First-principles data

GaAs, interstitial aluminum, defect charge +1, concentration 1e20 cm⁻³, carrier-phonon scattering not included by HSE06 (partly with r²SCAN force constants) + T-matrix and Boltzmann transport (remark: the same calculation in r2SCAN missed its lab check on dopants that give free carriers; the defect's scattering is probably a little low) → loss of lattice thermal conductivity (LTC) at 300 K 46 %, thermal resistivity increment ΔW (300 K) 19 m K/kW
β-Si₃N₄ in P6₃/m, arsenic-for-silicon substitution, direction-averaged, q = +1, n_def = 1e20 cm⁻³, carrier-phonon scattering not included by HSE06 (partly with r²SCAN force constants) + T-matrix and Boltzmann transport (remark: the same calculation in r2SCAN missed its lab check on dopants that give free carriers; the defect's scattering is probably a little low; this method makes the pure crystal's conductivity far too high; a defect's relative effect may be much too large) → loss of lattice thermal conductivity (LTC) at 300 K 43 %
zinc-blende Ge₀.₅Si₀.₅, chromium-for-silicon substitution, 1×10²⁰ neutral defects per cm³, each with 2 unpaired electrons, host modeled as ordered by PBEsol (partly with r²SCAN force constants) + T-matrix and Boltzmann transport (remark: the same calculation in r2SCAN missed its lab check; leaves out scattering by the defect's spin or reorientation; from a small supercell, whose images affect the defect strongly; the real, disordered material conducts heat much less well) → loss of lattice thermal conductivity (LTC) at 300 K 58 %, thermal resistivity increment ΔW (300 K) 13 m K/kW
MgO, oxygen vacancies, neutral, defect concentration 1 × 10²⁰ cm⁻³ by r²SCAN + T-matrix and Boltzmann transport (remark: this method missed its lab check; the change in the bonds probably reaches beyond the atoms calculated; a lower structure may have been missed; this charge state may not be the stable one) → loss of lattice thermal conductivity (LTC) at 300 K 7.0 %, thermal resistivity increment ΔW (300 K) 1.4 m K/kW
AlN, phosphorus-for-nitrogen substitution, charge state +1, 1 unpaired electron, free-carrier scattering neglected, defect concentration 1×10²⁰ cm⁻³, directionally averaged by HSE06 (partly with r²SCAN force constants) + T-matrix and Boltzmann transport (remark: the same calculation in r2SCAN missed its lab check on dopants that give free carriers; the defect's scattering is probably a little low; leaves out scattering by the defect's spin or reorientation) → loss of lattice thermal conductivity (LTC) at 300 K 63 %, thermal resistivity increment ΔW (300 K) 5.0 m K/kW
C in Fd-3m, Hf on C's site, neutral, 1e20 defects/cm³ by PBEsol (partly with r²SCAN force constants) + T-matrix and Boltzmann transport (remark: the same calculation in r2SCAN missed its lab check; from a small supercell, whose images affect the defect strongly) → loss of lattice thermal conductivity (LTC) at 300 K 85 %, thermal resistivity increment ΔW (300 K) 2.4 m K/kW
cubic In₂O₃, germanium-for-indium substitution, In site with S₆ symmetry, charge state +1, free-carrier scattering neglected, defect concentration 1 × 10²⁰ cm⁻³ by PBEsol (partly with r²SCAN force constants) + T-matrix and Boltzmann transport (remark: the same calculation in r2SCAN missed its lab check on dopants that give free carriers; the defect's scattering is probably a little low) → loss of lattice thermal conductivity (LTC) at 300 K 4.6 %, thermal resistivity increment ΔW (300 K) 3.8 m K/kW
4H-SiC in P63mc, W on Si's site, 4H polytype, quasi-cubic (k) Si site, neutral, 2 unpaired electrons, 1e20 defects/cm³, averaged over directions by r²SCAN + T-matrix and Boltzmann transport (remark: this method missed its lab check; leaves out scattering by the defect's spin or reorientation) → loss of lattice thermal conductivity (LTC) at 300 K 68 %, thermal resistivity increment ΔW (300 K) 5.0 m K/kW